Au2GaGe2 in Cmc21 was studied in GGA-PBEsol (remark: without LO-TO splitting), where its top optical phonon equals 212 cm-1.
Within LDA, calcium zinc oxide (CaZn2O3) in #71 (remark: without LO-TO splitting) is found to have a top optical phonon of 651 cm-1.
AuBGeS4 in #82 was studied in r²SCAN (remark: without LO-TO splitting), where its top optical phonon equals 636 cm-1.
Within EAM (force field), ZrPt2Cu intermetallic in #139 (remark: doubtful: it relaxed to a cell whose proportions differ from the given one's by over 8%; without LO-TO splitting) is found to have a top optical phonon of 224 cm-1.
Within MACE-MPA-0 (machine-learned potential), vanadium gold aluminum carbide (V4AuAlC2) in #187 (remark: without LO-TO splitting) is found to have a top optical phonon of 523 cm-1.
Pt2MoTeSe5 in #8 was studied in r²SCAN (remark: doubtful: it relaxed to a cell whose proportions differ from the given one's by over 8%; without LO-TO splitting), where its top optical phonon equals 313 cm-1.
Within N12, palladium nickel copper antimonide (PdNiCuSb) in #47 (remark: without LO-TO splitting) is found to have a top optical phonon of 217 cm-1.
Within SevenNet-l3i5 (machine-learned potential), Fe2PtCo2NiGa2 in P-4m2 (remark: without LO-TO splitting) is found to have a top optical phonon of 238 cm-1.
Within PET-MAD-S 1.6 (machine-learned potential), magnesium cadmium zinc telluride (MgCd4Zn2Te7) in #44 (remark: without LO-TO splitting) is found to have a top optical phonon of 284 cm-1.
TlGaSeTe in P-6m2 was studied in MACE-MPA-0+D3(BJ) (machine-learned potential) (remark: without LO-TO splitting), where its top optical phonon equals 258 cm-1.
Within GGA-PBEsol, Mn5Pb2Al intermetallic in #139 (remark: without LO-TO splitting) is found to have a top optical phonon of 306 cm-1.
manganese vanadium boride (MnV2B4) in #71 was studied in MACE-MPA-0 (machine-learned potential) (remark: without LO-TO splitting), where its top optical phonon equals 784 cm-1.
Mg2HgZnSeTe3 in #25 was studied in GGA-PBEsol (remark: without LO-TO splitting), where its top optical phonon equals 281 cm-1.
La3Te2S2 in #12 was studied in MACE-MPA-0 (machine-learned potential) (remark: without LO-TO splitting), where its top optical phonon equals 217 cm-1.
Within SevenNet-0 (machine-learned potential), Pd6AuCu2Sn3 intermetallic in #47 (-1.5% isotropic strain within the (010) plane) (remark: without LO-TO splitting) is found to have a top optical phonon of 170 cm-1.
Within MEAM (force field), Fe3Ni7 in C2/m (remark: without LO-TO splitting) is found to have a top optical phonon of 297 cm-1.
Within GGA-PBEsol, nickel silicide (Ni7Si) in #187 (remark: without LO-TO splitting) is found to have a top optical phonon of 328 cm-1.
Within GGA-PBEsol, Ta5WCo6 intermetallic in #71 (remark: without LO-TO splitting) is found to have a top optical phonon of 277 cm-1.
CoCuIn intermetallic in #107 was studied in HSE06 (remark: without LO-TO splitting), where its top optical phonon equals 201 cm-1.
Within PET-MAD-S 1.6 (machine-learned potential), CdHg5SSe5 in P3m1 (remark: without LO-TO splitting) is found to have a top optical phonon of 247 cm-1.
SrNi2Ga2 intermetallic in #70 was studied in GGA-PBEsol (remark: without LO-TO splitting), where its top optical phonon equals 280 cm-1.
GeBi2Sb2Te7 in #164 was studied in LDA (remark: without LO-TO splitting), where its top optical phonon equals 168 cm-1.
ZrNbSi2Sb2 in P4mm was studied in PET-OMAD-S (machine-learned potential) (remark: without LO-TO splitting), where its top optical phonon equals 329 cm-1.
Within PET-MAD-S 1.6 (machine-learned potential), vanadium palladium silver sulfide (V2PdAgS4) in #149 (remark: without LO-TO splitting) is found to have a top optical phonon of 486 cm-1.